Calculations on ordered Sr₀.₅Ca₂.₅Sn₀.₅Ge₀.₅O (space group Amm2) with GGA-PBE (remark: doubtful: it includes the strain energy of another functional's geometry) yield a mixing enthalpy with respect to P4/mmm Sr₆SnGeO₂ and P4/mmm Ca₆SnGeO₂ of 9.029 meV per atom.